With DFT-PBEsol, we obtain for barium lead niobium oxide (BaPbNb2O6) (space group P4mm) (under biaxial strain of +2% in the (001) plane) a mean atomic volume of 13.8 Å³/atom.